With MS2, we obtain for Sc6C in P-31m a volume per atom of 22.1 Å^3/atom.